Calculated properties

clean (111) surface of copper, surface Cu atom (bonded to 9 Cu, and to C of the adsorbate; 0.1 Å above the adsorbate-free surface's top heavy atom; one of 3 alike) beside intact adsorbed benzaldehyde, 1.14 nm⁻² coverage | PBEsol ΔSCF on r²SCAN+rVV10 geometries (remark: its lab check passed, but had no case like this) | core-level Cu 2p3/2 binding energy (from the Fermi level, calibrated to one measured line) 932.89 eV | core-level Cu 2p3/2 binding-energy shift (relative to the substrate's own line) 0.08 eV